First-principles data

We ran PET-OMat corrected by r2SCAN+U on Co₃(AsO₄)₂ (cobalt(II) arsenate) (P2₁/c) and found that its thermal expansion anisotropy (α_max − α_min along the cell axes) from 300 K to 1200 K in MD with a DFT-corrected potential is 6.1 ppm/°C and its abs(mean α_L) over 300–1200 K is 13.1 ppm/°C.